Computed values

Formula; Space group; Case; Functional; Density of states within about 0.2 eV of the Fermi level [states/eV per atom]; Energy relative to the unstrained cell [meV/atom]; Mean in-plane stress, positive in tension [GPa]
Ni2 Pd1 Pt1 Si4; Pm; -1.6% biaxial strain parallel to (001); PBEsol; 0.273; 6.499; -4.902